Simulation summary

Compound, Symmetry, Functional, Remark, Net moment [μB/atom]
CoRh2Se4, Fd-3m, DFT-r2SCAN, -, 0.00
Te2S, C2, r²SCAN+rVV10, -, 0.00
Fe₂Pd₃CuAl₆, P4/mmm, DFT-r2SCAN, -, 0.00
Mn₄Fe₆O₁₅, C2/c, r²SCAN+U, -, 0.00
La₂HfO₄, P6₃/mmc, DFT-r2SCAN, the magnetic order is undecided, 0.05
LiNbFe₂P₂, P4mm, DFT-r2SCAN, -, 0.69
MgZr₂NbO₃N₃, R3, DFT-r2SCAN, -, 0.00
Cr₅B₄, Pmmn, DFT-r2SCAN, -, 0.00